First-principles data

At the HSE level, ordered MgS0.6Se0.4 [Immm] (remark: doubtful) shows an electron band mass of 0.31 m0.